DFT results

We ran DFT (r2SCAN) on a cubic Y2PdIn(211) slab in #225 and found that its electron work function is 3.37 eV.
We ran DFT (r2SCAN) on a rhombohedral Fe3AlC(01-12) slab in #166 and found that its electron work function is 4.36 eV.
We ran DFT (r2SCAN) on an orthorhombic Ta3AlC(011) slab in #63 and found that its electron work function is 4.17 eV.
When a cubic TiFeSb(110) slab in #216 is calculated with DFT (r2SCAN), the electron work function is 4.12 eV.
When a hexagonal LaPd2Ga3(11-20) slab in #191 is calculated with DFT (r2SCAN), the electron work function is 4.01 eV.
When an orthorhombic Y2Co3Al9(310) slab in #63 (spin-restricted) is calculated with DFT (r2SCAN), the electron work function is 3.42 eV.
When an orthorhombic VFe4(010) slab in #69 is calculated with DFT (r2SCAN), the electron work function is 4.78 eV.
When a tetragonal Mg7Pt2Au2(110) slab in #139 is calculated with DFT (r2SCAN), the electron work function is 4.14 eV.
We ran DFT (r2SCAN) on the (010) surface of Y2CuS in Cmcm and found that its electron work function is 2.72 eV.
We ran DFT (r2SCAN) on an orthorhombic BaRh5P2(103) slab in #71 and found that its electron work function is 3.80 eV.
We ran DFT (r2SCAN) on a tetragonal W2CuAl5(101) slab in #123 and found that its electron work function is 4.59 eV.
We ran DFT (r2SCAN) on a tetragonal TiSb2(112) slab in #140 and found that its electron work function is 4.47 eV.